Simulation summary

PBEsol run on PdPtGe [P1, No. 1], point defect v_Pt× (site 2 of 3), 27-atom cell, from the pure elements finished: E_f = 0.9 eV